Calculations on Ba6In2O (Fm-3m, #225) with r2SCAN yield a R at λ = 450 nm of 28 %, a R at λ = 550 nm of 43 %, a R at λ = 633 nm of 46 % and a R at λ = 650 nm of 46 %.